At the HSE06 level, interstitial H near the HfSiO4/Si(001) interface (interface 2 (lower (001) face of Si, against HfSiO4), 7.9 Å into the Si, coordinated by 2 Si in charge state +1 and by 1 Si in charge state -1) (remark: one site in one model; this method missed its lab check) shows an A_iso(29Si) of the atom with the highest spin population, q = 0 of -135.7 MHz. At the HSE06 level, interstitial C near the polar-face SiO2/4H-SiC interfaces, model 3 (C-face (000-1) 4H-SiC/a-SiO2, 0.6 Å into the SiO2 from interface 2, nearest neighbours 1 C + 1 O at charge +2, 1 C + 1 H + 1 O + 1 Si at charge -2) (remark: one site in one model; the defect moves or rebonds away from this site; this method missed its lab check) shows an A_iso(29Si) of the atom with the highest spin population, q = -1 of -1037.1 MHz. According to HSE06, a Ge vacancy near the interface of SiO2 on Si0.5Ge0.5(001) strained to Si (6.2 Å into the Si0.5Ge0.5 from interface 2, at a site bonded to 2 Ge + 2 Si) (remark: one site in one model; this method missed its lab check) has an A_iso(29Si) of the atom with the highest spin population, q = +1 of -285.5 MHz. At the HSE06 level, the nitrogen vacancy with added hydrogen near the interface between Si2N2O and (001) silicon (z = 0.2 Å into Si, with z = 0 at interface 1) (remark: one site in one model; this method missed its lab check) shows an A_iso(29Si) of the atom with the highest spin population, q = +1 of -282.9 MHz.